| Crystal | Symmetry | Case | Theory | Remark | Result |
|---|---|---|---|---|---|
| 4H-SiC | - | interstitial Ru atom ($\mathrm{Ru_{i}}$), total spin moment of 0 μB in the +2 charge state and 1 μB in the +1 charge state | HISS | such values missed their lab check | vertical transition energy for radiative electron capture, initial charge state +2 0.90 eV; E$_{opt}$ (vertical), electron photoionization to the conduction band from charge +1 1.78 eV; vertical emission energy for recombination of a valence band hole with the defect in charge state +1 1.90 eV; vertical photoionization energy for hole emission from charge state +2 2.78 eV |
| wurtzite GaN | P63mc | Fe on Ga's site next to interstitial F, net spin 3 μB at charge +1 and 4 μB at charge 0, in a metastable form at charge 0 | hybrid DFT (HSE06) | the same atoms are lower as another defect; may be a broken-symmetry spin state; the pair isn't bound at some charges; such energies were too low in their lab check | vertical transition energy for radiative electron capture, initial charge state +1 2.11 eV; vertical photoionization energy for hole emission from charge state +1 1.10 eV |
| alpha-quartz SiO2 | P3221 | S on O's site next to Sn on Si's site, net spin 0 μB at charge +2 and 1 μB at charge +1, in a metastable form at charge +1 | DD-r2SCAN | it has rearranged away from the named sites; one charge is never the lowest (negative U); such values missed their lab check | vertical transition energy for radiative electron capture, initial charge state +2 4.59 eV; E$_{opt}$ (vertical), electron photoionization to the conduction band from charge +1 8.92 eV; vertical emission energy for recombination of a valence band hole with the defect in charge state +1 1.66 eV; vertical photoionization energy for hole emission from charge state +2 5.99 eV |
| antiferrodistortive SrTiO$_{3}$ | - | Os dopant on a Ti site (OsTi), total spin moment of 2 μB in the +2 charge state and 3 μB in the +1 charge state | HISS | depends on the cell's size; may include a distortion of the host itself; such values missed their lab check | vertical transition energy for radiative electron capture, initial charge state +2 1.59 eV; E$_{opt}$ (vertical), electron photoionization to the conduction band from charge +1 3.58 eV; vertical emission energy for recombination of a valence band hole with the defect in charge state +1 0.47 eV; vertical photoionization energy for hole emission from charge state +2 2.47 eV |
| monoclinic HfO$_{2}$ | P2$_{1}$/c, No. 14 | Li–Sr defect pair ($\mathrm{Li_{i}}$–$\mathrm{Sr_{Hf}}$), total spin moment of 1 μB in the 0 charge state and 0 μB in the -1 charge state, with a metastable structure in the -1 charge state | DD-r2SCAN | one charge is never the lowest (negative U); such values missed their lab check | vertical transition energy for radiative electron capture, initial charge state 0 3.45 eV |
| bixbyite In2O3 | Ia-3 | vacancy of In next to a vacancy of O, on the In site with 6 O neighbours at a mean 2.19 Å, net spin 1 μB at charge +2 and 0 μB at charge +1 | DD-r2SCAN | one charge is never the lowest (negative U); the host also self-traps holes; such values missed their lab check | vertical emission energy for recombination of a valence band hole with the defect in charge state +1 0.58 eV |
| baddeleyite (ZrO$_{2}$) | - | As dopant on an O site (AsO), on O bonded to 3 Zr at 2.09 Å on average, magnetization 0 μB per cell at charge +3 and 1 μB per cell at charge +2, not the lowest-energy form at charge +3 | hybrid DFT (HSE06) | it has rearranged away from the named sites; one charge is never the lowest (negative U); the host also self-traps holes; such energies were too low in their lab check | vertical emission energy for recombination of a valence band hole with the defect in charge state +2 1.32 eV; vertical photoionization energy for hole emission from charge state +3 4.30 eV |
| AlN | - | vacancy–B defect pair (VN–BAl), total spin moment of 0 μB in the +3 charge state and 1 μB in the +2 charge state | HISS | such values missed their lab check | vertical transition energy for radiative electron capture, initial charge state +3 3.37 eV; E$_{opt}$ (vertical), electron photoionization to the conduction band from charge +2 6.17 eV; vertical emission energy for recombination of a valence band hole with the defect in charge state +2 0.45 eV; vertical photoionization energy for hole emission from charge state +3 3.24 eV |